| crystal | case | theory | Wiberg bond order (WBO) of the gallium–phosphorus bond to the leaving group | intrinsic atomic orbital (IAO) charge on the Ga center [e] | net atomic charge of the leaving P from IAO population analysis [e] |
|---|---|---|---|---|---|
| TS2, oxidation of Ga-P by H2O2 in water, cluster Ga(OH)2(H2O)-PH2 (model of GaP) | 4 further explicit waters, etchant at 1 mol/L, multistep oxidation; at this point: 2 H transfers | ωB97M-V/SMD//B3LYP-D4 | 0.77 | 1.15 | 0.04 |
| the first intermediate in the aqueous oxidation of the Ga-P bond of Ga(OH)2(H2O)-PH2 (a cluster model of GaP) by H2O2 | 2 further explicit waters, etchant at 1 mol/L, multistep oxidation; at this point: with the bond whole and a new group other than water on the metal | ωB97M-V/SMD//B3LYP-D4 | 0.97 | 1.10 | -0.20 |